Simulation summary

Crystal	System	Functional	Remark	Result
(Sc, Nb) co-doped monoclinic ZrO$_2$ (P21/c) with 12.5% Sc and 12.5% Nb on the cation sites	fully relaxed, single Zr$_{24}$Sc$_4$Nb$_4$O$_{64}$ SQS	r2SCAN+rVV10	-	effective coordination number of scandium 6.4; average first-shell bond length of Sc 2.144 Å; effective coordination number of zirconium 6.7; average first-shell bond length of Zr 2.137 Å; effective coordination number of niobium 6.4; average first-shell bond length of Nb 2.040 Å
(Sc, V) co-doped monoclinic ZrO$_2$ (P21/c) with 9.38% Sc and 9.38% V on the cation sites	fully relaxed, single Zr$_{26}$Sc$_3$V$_3$O$_{64}$ SQS	r2SCAN+rVV10	-	effective coordination number of scandium 6.1; average first-shell bond length of Sc 2.127 Å; effective coordination number of zirconium 6.5; average first-shell bond length of Zr 2.128 Å; effective coordination number of vanadium 4.4; average first-shell bond length of V 1.817 Å
Sc,Nb-codoped polar orthorhombic ZrO$_2$ (Pca2₁) with 3.12% Sc and 3.12% Nb on the cation sites	fully relaxed, single Zr$_{30}$ScNbO$_{64}$ SQS	r2SCAN+rVV10	-	effective coordination number of scandium 6.7; average first-shell bond length of Sc 2.163 Å; effective coordination number of zirconium 6.7; average first-shell bond length of Zr 2.145 Å; effective coordination number of niobium 6.4; average first-shell bond length of Nb 2.042 Å
scandium-doped tetragonal Hf$_{0.5}$Zr$_{0.5}$O$_2$ (space group P42/nmc) with Sc on 6.25% of its cation sites and compensating vacancies on 1.56% of its O sites	epitaxially strained to the (111) plane of the polar phase at 0% biaxial strain, in its own lowest-energy orientation, single Hf$_{15}$Zr$_{15}$Sc$_2$O$_{63}$ SQS	r2SCAN+rVV10	-	effective coordination number of scandium 6.3; average first-shell bond length of Sc 2.148 Å; effective coordination number of hafnium 6.6; average first-shell bond length of Hf 2.134 Å; effective coordination number of zirconium 6.7; average first-shell bond length of Zr 2.158 Å
Sc-doped antipolar orthorhombic Pbca ZrO$_2$ with 18.8% Sc on the cation sites and 4.69% charge-compensating O vacancies on the O sites	fully relaxed, single Zr$_{26}$Sc$_6$O$_{61}$ SQS	r2SCAN+rVV10	-	effective coordination number of scandium 6.2; average first-shell bond length of Sc 2.145 Å; effective coordination number of zirconium 6.6; average first-shell bond length of Zr 2.141 Å; effective coordination number of oxygen 3.5; average first-shell bond length of O 2.143 Å
Sc-substituted m-phase ZrO$_2$ (P21/c) with a Sc cation fraction of 6.25% and a compensating O-vacancy fraction of 1.56%	epitaxially strained to the (111) plane of the polar phase at +2% biaxial strain, in its own lowest-energy orientation, single Zr$_{30}$Sc$_2$O$_{63}$ SQS	r2SCAN+rVV10	-	effective coordination number of scandium 6.2; average first-shell bond length of Sc 2.130 Å; effective coordination number of zirconium 6.6; average first-shell bond length of Zr 2.138 Å; effective coordination number of oxygen 3.4; average first-shell bond length of O 2.135 Å
zinc-blende-type Al$_{0.67}$Sc$_{0.33}$N alloyed with Ge, with cation-site fractions of 18.8% Ge and 6.25% compensating vacancies	fully relaxed, single Al$_{20}$Sc$_{16}$Ge$_9$N$_{48}$ SQS	r2SCAN+rVV10	-	effective coordination number of scandium 3.9; average first-shell bond length of Sc 2.076 Å; effective coordination number of aluminum 3.9; average first-shell bond length of Al 1.899 Å; effective coordination number of germanium 3.9; average first-shell bond length of Ge 1.879 Å
P42/nmc tetragonal HfO$_2$ containing 6.25% scandium and 3.12% tungsten on the metal sites	fully relaxed, single Hf$_{29}$Sc$_2$WO$_{64}$ SQS	r2SCAN+rVV10	-	effective coordination number of scandium 6.4; average first-shell bond length of Sc 2.156 Å; effective coordination number of hafnium 6.6; average first-shell bond length of Hf 2.136 Å; effective coordination number of tungsten 4.3; average first-shell bond length of W 1.838 Å
monoclinic (P21/c) Hf0.5Zr0.5O2 with Y on 6.25% of the cation sites, Sc on 6.25% of the cation sites and compensating vacancies on 3.12% of the O sites	stress-free, one quasi-random Hf14Zr14Y2Sc2O62 cell	r2SCAN+rVV10	-	effective coordination number of scandium 6.0; average first-shell bond length of Sc 2.133 Å; effective coordination number of oxygen 3.4; average first-shell bond length of O 2.133 Å
P42/nmc tetragonal HfO$_2$ containing 12.5% scandium and 12.5% niobium on the metal sites	fully relaxed, single Hf$_{24}$Sc$_4$Nb$_4$O$_{64}$ SQS	r2SCAN+rVV10	-	effective coordination number of scandium 6.3; average first-shell bond length of Sc 2.152 Å; effective coordination number of hafnium 6.6; average first-shell bond length of Hf 2.131 Å; effective coordination number of niobium 5.0; average first-shell bond length of Nb 1.962 Å
tetragonal P42/nmc ZrO$_2$ with Sc substituting 6.25% of the cation sites and F substituting 3.12% of the anion sites	fully relaxed, single Zr$_{30}$Sc$_2$O$_{62}$F$_2$ SQS	r2SCAN+rVV10	-	effective coordination number of scandium 6.1; average first-shell bond length of Sc 2.120 Å; effective coordination number of zirconium 6.7; average first-shell bond length of Zr 2.154 Å; effective coordination number of oxygen 3.3; average first-shell bond length of O 2.151 Å
polar o-HfO$_2$ with 18.8% of the cations replaced by Sc and 4.69% of the O sites left vacant as compensation	fully relaxed, single Hf$_{26}$Sc$_6$O$_{61}$ SQS	r2SCAN+rVV10	the polar phase is strongly distorted; a more distorted form of the stress-free polar phase is lower	effective coordination number of scandium 6.2; average first-shell bond length of Sc 2.136 Å; effective coordination number of hafnium 6.5; average first-shell bond length of Hf 2.122 Å; effective coordination number of oxygen 3.4; average first-shell bond length of O 2.126 Å
wurtzite AlN with Sc on 50% of the cation sites, with the dopants confined to every second basal plane	stress-free, Al24Sc24N48 cell	r2SCAN+rVV10	-	effective coordination number of scandium 3.9; average first-shell bond length of Sc 2.042 Å; effective coordination number of aluminum 3.9; average first-shell bond length of Al 1.946 Å; effective coordination number of nitrogen 3.8; average first-shell bond length of N 1.988 Å
layered hexagonal polymorph of AlN (kept unbuckled) with scandium on 41.7% of all metal sites and every other basal plane left dopant-free	fully relaxed Al$_{28}$Sc$_{20}$N$_{48}$ supercell	r2SCAN+rVV10	-	effective coordination number of scandium 4.8; average first-shell bond length of Sc 2.074 Å; effective coordination number of aluminum 4.8; average first-shell bond length of Al 2.034 Å; effective coordination number of nitrogen 4.7; average first-shell bond length of N 2.048 Å
P21/c-phase ZrO$_2$ with 3.12% of the cation sites taken by Sc and 1.56% of the anion sites taken by Cl	fully relaxed, single Zr$_{31}$ScO$_{63}$Cl SQS	r2SCAN+rVV10	-	effective coordination number of scandium 6.5; average first-shell bond length of Sc 2.162 Å; effective coordination number of zirconium 6.7; average first-shell bond length of Zr 2.145 Å; effective coordination number of oxygen 3.4; average first-shell bond length of O 2.144 Å
centrosymmetric orthorhombic (Pbcn) Hf$_{0.5}$Zr$_{0.5}$O$_2$ with Sc dopants on 6.25% and Ta dopants on 6.25% of the metal sites	fully relaxed, single Hf$_{14}$Zr$_{14}$Sc$_2$Ta$_2$O$_{64}$ SQS	r2SCAN+rVV10	-	effective coordination number of scandium 5.9; average first-shell bond length of Sc 2.107 Å; effective coordination number of hafnium 5.8; average first-shell bond length of Hf 2.079 Å; effective coordination number of zirconium 5.8; average first-shell bond length of Zr 2.094 Å